Formula & Symmetry & Method & Reciprocal of the direction-averaged inverse hole effective mass [m0] \\
\hline
Al$_4$PAs$_2$Sb & Amm2 & DFT-PBE & 0.230 \\